formula; space group; case; functional; remark; result
MgCd2Cl6; P-31m; sheet, 3 layers; r2SCAN+D3(BJ); doubtful; harmonic mean of the directional hole effective masses 1.330 m0
NbSnSe2S2; P2/m, No. 10; -; DFT-PBE; doubtful: it includes the strain energy of another functional's geometry; mixing enthalpy with respect to P2/m NbSnS4 and P2/m NbSnSe4 -3.700 meV per atom
La2Si3N4O3; P-421m, No. 113; -; DFT-PBEsol; -; "computed maximum bandgap in the neighbourhood of the Fermi energy 2.849 eV; computed HOMO-LUMO energy gap ΔEHL 2.849 eV"
zirconium(III) nitride; -; slab model of the (10-10) surface, thickness t ≈ 8 Å; DFT-PBEsol; -; density of states within about 0.2 eV of the Fermi energy 0.394 states/eV per atom
platinum indium phosphide Pt5InP; P4/mmm, No. 123; neutral O_i, supercell of 28 atoms; DFT-PBEsol; -; density of states within about 0.4 eV of the Fermi energy 0.324 states/eV per atom
SnSiO4; Pmn21, No. 31; -; DFT-PBEsol; -; atomic volume 10.0 Å³/atom
aluminum gallium oxide AlGaO3; R-3, No. 148; (0001) face, 4.4 Å thick layer; DFT-PBEsol; -; electron affinity χ 3.11 eV
rock-salt GeC; Fm-3m; N substituting for C, 1 in 16; DFT-r2SCAN; -; density of states within about 0.4 eV of the Fermi energy 0.286 states/eV per atom
(11-20) strontium cerium oxide surface; P3m1, No. 156; 3.8 Å thick layer; DFT-HSE06; -; ionization potential 5.34 eV
cadmium mercury zinc telluride CdHg3Zn2Te6; P3m1, No. 156; neutral V_Te (site 6 of 6), pure-element reservoirs, 36-atom supercell; MACE-MPA-0 (machine-learned potential); -; formation energy 0.98 eV
indium gallium phosphide InGa2P3; P63mc, No. 186; (10-10) face, 3.4 Å thick layer; HSE06@PBE; -; computed Eg (direct) 2.768 eV
ZrMoS4; P-6m2; V substituting for Zr, 1 in 4; PBE+D3(BJ); -; "cell parameter a 3.289 angstrom; length of lattice vector c 11.96 angstrom; average nearest-neighbor distance at the 6-coordinate dopant site 2.375 angstrom; relative change in mean atomic volume -3.316 %"